| crystal | space group | functional | result |
|---|---|---|---|
| LaSn2Sb2 | No. 63 | r2SCAN+rVV10 | La 5d projected DOS at the Fermi level (states/eV per La atom) 0.24; La 4f projected DOS at the Fermi level (states/eV per La atom) 0.058; Sn 5s projected DOS at the Fermi level (states/eV per Sn atom) 0.087; Sn 5p projected DOS at the Fermi level (states/eV per Sn atom) 0.28; Sb 5s projected DOS at the Fermi level (states/eV per Sb atom) 0.021; Sb 5p projected DOS at the Fermi level (states/eV per Sb atom) 0.24 |
| CaCu4Ga | No. 65 | r²SCAN | Ca 3d projected DOS at the Fermi level (states/eV per Ca atom) 0.43; Cu 3d projected DOS at the Fermi level (states/eV per Cu atom) 0.11; Ga 4s projected DOS at the Fermi level (states/eV per Ga atom) 0.059; Ga 4p projected DOS at the Fermi level (states/eV per Ga atom) 0.71 |
| Ba3Pt2In9 | No. 71 | r²SCAN | Ba 5d projected DOS at the Fermi level (states/eV per Ba atom) 0.64; Pt 5d projected DOS at the Fermi level (states/eV per Pt atom) 0.27; In 5s projected DOS at the Fermi level (states/eV per In atom) 0.060; In 5p projected DOS at the Fermi level (states/eV per In atom) 0.38 |
| Sr2ZnBiSb | No. 11 | r2SCAN+rVV10 | Sr 4d projected DOS at the Fermi level (states/eV per Sr atom) 0.014; Zn 3d projected DOS at the Fermi level (states/eV per Zn atom) 0.001; Bi 6s projected DOS at the Fermi level (states/eV per Bi atom) 0.002; Bi 6p projected DOS at the Fermi level (states/eV per Bi atom) 0.067; Sb 5s projected DOS at the Fermi level (states/eV per Sb atom) 0.001; Sb 5p projected DOS at the Fermi level (states/eV per Sb atom) 0.053 |
| FeCo2Ir9 | No. 123 | r²SCAN | Fe 3d projected DOS at the Fermi level (states/eV per Fe atom) 0.46; Co 3d projected DOS at the Fermi level (states/eV per Co atom) 0.74; Ir 5d projected DOS at the Fermi level (states/eV per Ir atom) 0.80 |
| La2NiB10 | No. 55 | r²SCAN | La 5d projected DOS at the Fermi level (states/eV per La atom) 0.29; La 4f projected DOS at the Fermi level (states/eV per La atom) 0.077; Ni 3d projected DOS at the Fermi level (states/eV per Ni atom) 0.46; B 2p projected DOS at the Fermi level (states/eV per B atom) 0.096 |
| Sr2PtCuIn4 | No. 38 | r²SCAN | Sr 4d projected DOS at the Fermi level (states/eV per Sr atom) 0.36; Pt 5d projected DOS at the Fermi level (states/eV per Pt atom) 0.19; Cu 3d projected DOS at the Fermi level (states/eV per Cu atom) 0.077; In 5s projected DOS at the Fermi level (states/eV per In atom) 0.067; In 5p projected DOS at the Fermi level (states/eV per In atom) 0.41 |
| SrMn2B6 | No. 71 | r²SCAN | Sr 4d projected DOS at the Fermi level (states/eV per Sr atom) 0.12; Mn 3d projected DOS at the Fermi level (states/eV per Mn atom) 0.45; B 2p projected DOS at the Fermi level (states/eV per B atom) 0.11 |
| Ca4Mg3Ir2 | No. 12 | r²SCAN | Ca 3d projected DOS at the Fermi level (states/eV per Ca atom) 0.45; Ir 5d projected DOS at the Fermi level (states/eV per Ir atom) 0.32 |
| Mo2AlSi3 | No. 1 | r²SCAN | Mo 4d projected DOS at the Fermi level (states/eV per Mo atom) 0.78; Al 3p projected DOS at the Fermi level (states/eV per Al atom) 0.067; Si 3p projected DOS at the Fermi level (states/eV per Si atom) 0.052 |
| Sr2Pd3AuSi4 | P-4m2 | r²SCAN | Sr 4d projected DOS at the Fermi level (states/eV per Sr atom) 0.51; Pd 4d projected DOS at the Fermi level (states/eV per Pd atom) 0.37; Au 5d projected DOS at the Fermi level (states/eV per Au atom) 0.15; Si 3p projected DOS at the Fermi level (states/eV per Si atom) 0.53 |
| MgNiGe | Pnma | r²SCAN | Ni 3d projected DOS at the Fermi level (states/eV per Ni atom) 0.52; Ge 4s projected DOS at the Fermi level (states/eV per Ge atom) 0.042; Ge 4p projected DOS at the Fermi level (states/eV per Ge atom) 0.45 |
| HfZr2NbN4 | No. 10 | r²SCAN | Hf 5d projected DOS at the Fermi level (states/eV per Hf atom) 0.33; Zr 4d projected DOS at the Fermi level (states/eV per Zr atom) 0.45; Nb 4d projected DOS at the Fermi level (states/eV per Nb atom) 1.10; N 2p projected DOS at the Fermi level (states/eV per N atom) 0.13 |
| MnPd5In2 | Fmmm | r²SCAN | Mn 3d projected DOS at the Fermi level (states/eV per Mn atom) 0.14; Pd 4d projected DOS at the Fermi level (states/eV per Pd atom) 0.22; In 5s projected DOS at the Fermi level (states/eV per In atom) 0.051; In 5p projected DOS at the Fermi level (states/eV per In atom) 0.36 |
| Pd6Sb2Se | No. 189 | r²SCAN | Pd 4d projected DOS at the Fermi level (states/eV per Pd atom) 0.48; Sb 5s projected DOS at the Fermi level (states/eV per Sb atom) 0.15; Sb 5p projected DOS at the Fermi level (states/eV per Sb atom) 0.64; Se 4p projected DOS at the Fermi level (states/eV per Se atom) 0.80 |
| Ti2MnGe2 | No. 127 | r²SCAN | Ti 3d projected DOS at the Fermi level (states/eV per Ti atom) 0.84; Mn 3d projected DOS at the Fermi level (states/eV per Mn atom) 0.41; Ge 4s projected DOS at the Fermi level (states/eV per Ge atom) 0.006; Ge 4p projected DOS at the Fermi level (states/eV per Ge atom) 0.12 |
| BaInBi3 | Pmn21 | r2SCAN+rVV10 | Ba 5d projected DOS at the Fermi level (states/eV per Ba atom) 0.35; In 5s projected DOS at the Fermi level (states/eV per In atom) 0.13; In 5p projected DOS at the Fermi level (states/eV per In atom) 0.25; Bi 6s projected DOS at the Fermi level (states/eV per Bi atom) 0.046; Bi 6p projected DOS at the Fermi level (states/eV per Bi atom) 0.46 |
| ScMgRuPd | No. 99 | r²SCAN | Sc 3d projected DOS at the Fermi level (states/eV per Sc atom) 0.43; Ru 4d projected DOS at the Fermi level (states/eV per Ru atom) 0.60; Pd 4d projected DOS at the Fermi level (states/eV per Pd atom) 0.13 |
| Sc4CoIn3 | No. 123 | r²SCAN | Sc 3d projected DOS at the Fermi level (states/eV per Sc atom) 0.52; Co 3d projected DOS at the Fermi level (states/eV per Co atom) 0.13; In 5s projected DOS at the Fermi level (states/eV per In atom) 0.023; In 5p projected DOS at the Fermi level (states/eV per In atom) 0.19 |
| RhIrPt | No. 156 | r²SCAN | Rh 4d projected DOS at the Fermi level (states/eV per Rh atom) 1.50; Ir 5d projected DOS at the Fermi level (states/eV per Ir atom) 1.16; Pt 5d projected DOS at the Fermi level (states/eV per Pt atom) 1.10 |
| CaRhCuGe2 | No. 119 | r²SCAN | Ca 3d projected DOS at the Fermi level (states/eV per Ca atom) 0.38; Rh 4d projected DOS at the Fermi level (states/eV per Rh atom) 0.90; Cu 3d projected DOS at the Fermi level (states/eV per Cu atom) 0.19; Ge 4s projected DOS at the Fermi level (states/eV per Ge atom) 0.045; Ge 4p projected DOS at the Fermi level (states/eV per Ge atom) 0.45 |
| Ca3Pd7In2 | No. 166 | r²SCAN | Ca 3d projected DOS at the Fermi level (states/eV per Ca atom) 0.26; Pd 4d projected DOS at the Fermi level (states/eV per Pd atom) 0.23; In 5s projected DOS at the Fermi level (states/eV per In atom) 0.080; In 5p projected DOS at the Fermi level (states/eV per In atom) 0.54 |
| La3RhPt | No. 11 | r²SCAN | La 5d projected DOS at the Fermi level (states/eV per La atom) 0.86; La 4f projected DOS at the Fermi level (states/eV per La atom) 0.086; Rh 4d projected DOS at the Fermi level (states/eV per Rh atom) 0.15; Pt 5d projected DOS at the Fermi level (states/eV per Pt atom) 0.11 |
| ε-dititanium nitride | - | r²SCAN | Ti 3d projected DOS at the Fermi level (states/eV per Ti atom) 0.62; N 2p projected DOS at the Fermi level (states/eV per N atom) 0.053 |